Computed values

- damiaoite (PtIn2): MS2 density of states within about 0.4 eV of the Fermi level 0.372 states/eV per atom